Simulation summary

| compound | space group | method | density [g/cm³] | energy above competing phases [meV/atom] | cohesive energy [eV/atom] |
|---|---|---|---|---|---|
| MgB2C2 | Cmce, #64 | r²SCAN | 2.44 | -117 | 6.09 |